First-principles data

- Mo3RuSi4 (P-6m2): AM05 (remark: doubtful: it includes the strain energy of another functional's geometry) enthalpy of mixing ΔH_mix from the P-6m2 end members RuSi and MoSi -36.18 meV/atom